Simulation summary

When carbon incorporated on the oxygen sublattice neighboring tin incorporated on the gallium sublattice in monoclinic gallia (charge 0, spin 1/2, on the Ga site with 6 O at a mean 2.00 Å and the O site with 3 Ga at a mean 1.87 Å, about Cs symmetry, nucleus: Sn with 1 C at 2.01 Å and 5 O at 2.05 to 2.18 Å, part of the defect, 2.01 Å from the atom with the most spin) is calculated with DD-PBE0 on HSE06 geometries (remark: this charge is never the stable one), the local spin population from Voronoi analysis is 0.008 electrons.
When an In atom (neighbours O at 2.03, 2.07, 2.14, 2.14 and 2.31 Å; nearest metal In at 3.02 Å; 2.53 Å from the defect) at an O vacancy with one H 3.1 Å away (charge 0; as H on metal; the missing O was bonded to 2 In and 2 Ga; the metals nearest to the vacant site are Zn at 2.2 Å, In at 2.2 Å, In at 2.3 Å, In at 2.5 Å and Ga at 3.6 Å) in amorphous mixed oxide of indium, gallium and zinc in the atomic proportions 3:2:1 is calculated with DFT (r2SCAN) (remark: a learned potential made the glass; it may ionize in a larger cell; this form is never the stable one in HSE06), the s-projected atomic spin population (PAW sphere) is 0.008 electrons, the on-site p spin magnetisation within the PAW radius is 0.001 electrons and the spin-up minus spin-down d occupation in the atom's PAW sphere is 0.001 electrons.
When iridium incorporated on the gallium sublattice in wurtzite gallium(III) nitride (charge 0, spin 1, about Cs symmetry, nucleus: Ga with 4 N at 1.91 to 1.95 Å, 3.25 Å from the atom with the most spin, mean of 2 alike) is calculated with PBEsol on HSE06 geometries (remark: the isotropic part lacks core polarization), the A_iso(⁶⁹Ga) is 24.6 MHz and the anisotropic part (A∥ − a_iso)/2 of the ⁶⁹Ga hyperfine interaction is 1.60 MHz.
When an O atom (bonded to 1 In, 1 Ga and 1 Zn at 1.82 to 2.09 Å) in amorphous In-Ga-Zn oxide (In:Ga:Zn = 2:3:1) (defect-free, quenched sample 5) is calculated with r2SCAN with semicore states (remark: such values missed their lab check; a learned potential made the glass), the ¹⁷O quadrupolar coupling constant C_Q is 5.36 MHz.
We ran RPBE on rescaled r2SCAN geometries on an unsupported (110) film with a thickness of 0.84 nm, made of orthorhombic zirconium disilicide (space group Cmcm) (14 atomic planes thick, silicon outermost on each side, initially 0.37 Å from the silicon plane beneath) (remark: this method missed its lab check on elements' work functions) and found that its Φ is 4.93 eV.
We ran r2SCAN-D4/SMD//B3LYP-D4 on aqueous-phase scission of the zinc–selenium bond in Zn(OH)(H₂O)₂-SeH (a molecular model for ZnSe) by H₃PO₄ (3 additional explicit waters, etchant concentration 1 mol/L, via initial coordination of the entering group to the metal) (remark: this method missed its lab check; the metal has fewer neighbors than in many solids, so may react far more easily than its film; the metal may hold too few waters; ωB97M-V's barriers on metals are below measured ones) and found that its Gibbs free energy barrier at 25 °C (largest rise from the reactants or any preceding minimum) is 48.9 kJ mol⁻¹ and its log10 k (Eyring, per bond, k in s⁻¹, 25 °C, 1 M etchant) is 4.2.
We ran r2SCAN ΔSCF on r2SCAN+rVV10 geometries on an F atom (in F5W; bonded to W; F-W 1.87 Å) of the adsorbed product of the step O-H* + WF6 → O-WF5* + HF on hydroxylated (0001) slab of hexagonal La₂O₃ (OH coverage: 10.0 nm⁻²) (coverage 0.83 × 10¹⁴ cm⁻²) (remark: not checked against measurements; one of several forms of this termination; the surface is metastable, as it has a lower form; the product may have lower forms) and found that its ΔBE_initial(F 1s) vs. F bonded to W in WF₆(g) is -3.74 eV.
When the reaction Ti(N(CH3)2)3(Cp)* + H* → Ti(N(CH3)2)3* + CpH* on Si/Ti-terminated C54-TiSi2(131) (axes a < b < c) is calculated with rev-vdW-DF2 (remark: this method puts whole depositions too far uphill; an adsorbate's ring lies on the surface, and has nearly left its metal), the ΔEr (each adsorbed species calculated separately) is -1.91 eV.
We ran r2SCAN + Kubo-Greenwood on PBEsol geometries on anti-site disordering in cubic cobalt monosilicide (space group P2₁3) (long-range order 0.90, with 1 for full order and 0 for random, initialized ferromagnetically, frozen ions, averaged over crystal directions) (remark: not checked against measurements; unreliable and perhaps mostly an artifact, as the method gives even the perfect crystal a sizable resistivity; the host has few or slow carriers, so it may be off severalfold; this functional tends to overestimate metals' moments) and found that its spin-resolved residual resistivity for spin aligned with the starting magnetization is 700 uOhm cm and its ρ0↓ (↓ = spin antiparallel to the starting moments) is 800 uOhm cm.
When subsurface N migration toward the (100) surface of Rh (N overlayer of areal density 10.4 nm⁻² (6 atoms per cell), most weakly held atom rising from its optimal site 2.15 to 4.3 Å beneath the surface to its optimal site no more than 2.15 Å beneath it, remainder left adsorbed) is calculated with rev-vdW-DF2 + harmonic transition-state theory (remark: not checked against measurements; a whole plane shifted sideways, so it may depend on the slab's size), the base-10 logarithm of the rate constant in s⁻¹ at 200 °C is 5.3, the base-10 logarithm of the rate constant in s⁻¹ at 300 °C is 6.6 and the base-10 logarithm of the rate constant in s⁻¹ at 400 °C is 7.5.
When the band of the Si-O stretch of O bonded to B and Si (mixed with the B-O stretch of O bonded to B and Si; the lower in wavenumber of 2 such; one mode per cell) at the reacting site after the step B-O-H* + Hf(NMe2)4 → B-O-Hf(NMe2)3* + HNMe2 (earlier: BCl3 binds at O-H and loses Cl as HCl, then H2O replaces the grafted group's Cl with OH, releasing HCl (twice)) on (101)-oriented alpha-cristobalite SiO₂ with 4.9 Q3 Si-OH surface sites per nm² (1.6 nm² per periodic cell) is calculated with rev-vdW-DF2 (remark: the product may have lower forms), the average bond length for the stretching mode is 1.628 angstrom.
When the hydrogen interstitial in rock-salt lead(II) selenide is calculated with r2SCAN+rVV10 with HSE06 band edges (remark: a charge may not be stable; this method missed its lab check), the maximum stable charge state is 1 e and the lowest charge state that is stable is -1 e.
We ran LC-ωPBE-D3(BJ)/SMD//B3LYP-D4 on the aqueous cleavage of the Ge-O bond of Ge(OH)3-OGe(OH)3 (a cluster model of GeO2) by oxalic acid (3 further explicit waters, etchant at 1 mol/L, associative path) (remark: this method missed its lab check; the change with temperature is unreliable) and found that its log10 k (Eyring, per bond, k in s⁻¹, 80 °C, 1 M etchant) is 2.0.
We ran r2SCAN+rVV10//rev-vdW-DF2 on the reaction of adsorbed MoO₂F₂ with adsorbed Zn to give adsorbed MoO₂F and adsorbed ZnF on Mo(110) pre-covered with 14.3 Zn atoms per nm² (slab cell with a surface area of 1.12 nm²) (remark: the same calculation in rev-vdW-DF2 missed its lab check on clean surfaces' barriers; the barrier may be too low, as DFT didn't follow the whole path; only an estimate, as no saddle converged) and found that its activation energy Ea (reference: reactants adsorbed separately) is 0.16 eV.
When C on Si's site next to Cl on C's site in 4H-SiC (space group P63mc) (4H polytype, charge 0, spin 1/2, on the hexagonal site of C and the quasi-cubic site of Si, about Cs symmetry, nucleus: Si with 4 C at 1.88 to 1.89 Å, 2.65 Å from the atom with the most spin) is calculated with r2SCAN on HSE06 geometries (remark: the isotropic part lacks core polarization), the isotropic hyperfine interaction with the ²⁹Si nucleus is -20.4 MHz and the anisotropic ²⁹Si hyperfine constant b (A∥ = a + 2b) is -0.99 MHz.
When the band of the O-H stretch of hydrogen-bonded OH bonded to two Al (the higher in wavenumber of 2 such; 2 modes per cell) at the reacting site after the step O-H* + MoOCl4 → O-MoOCl3* + HCl on hydroxylated α-Al2O3(0001), with 15.3 bridging OH per nm² (1.4 nm² cell) is calculated with DFT-PBEsol (remark: not checked against measurements; the product may have lower forms; rough, from few k-points), the total in-plane IR intensity per cell (both components added) is 1300 km/mol.